[DFT (r2SCAN)] Ta2Ru2SnTe (I-42d), (213) surface (remark: may be polar): surface energy = 1.97 J/m²
[r²SCAN+rVV10] RuSbS (Pbca): net moment = 0.00 μB per atom